Simulation summary

Compound; Space group; Case; Theory; Remark; Result
Ti3Ni3GeSi2; P-62m; (10-10) surface, 5.3 Å film; DFT-PBEsol; -; workfunction 3.67 eV
Gd2Si2O7; P21/c; (010) surface, 16.5 Å film; DFT-PBEsol; -; total magnetic moment per atom 1.27 μ_B/atom
CaMgSb2; Pmmn; neutral Sb-on-Mg antisite, 32-atom cell; DFT (LDA); -; calculated HOMO-LUMO gap 0.000 eV
Mg3Y3Rh2Zn; P-62m; (10-10) surface, 12.8 Å film; DFT-PBEsol; doubtful; electronic DOS in a window of about ±0.2 eV centered on the Fermi energy 0.774 states/eV per atom
intermetallic RhCu₅Al₆; #65; -; DFT-HSE06; doubtful: it includes the strain energy of another functional's geometry; ΔH_f -0.42 eV per atom
calcium palladium silicide (Ca₂Pd₃Si); #166; -; DFT-HSE06; -; electronic DOS in a window of about ±0.4 eV centered on the Fermi energy 0.246 states/eV per atom
Fe2Al; P-3m1; (0001) surface, 5.1 Å film; MACE-MPA-0 (machine-learned potential); -; specific surface energy 2.39 J/m^2
TiNb2; I4/mmm; (101) surface, 12.4 Å film; DFT-r2SCAN; -; workfunction 3.53 eV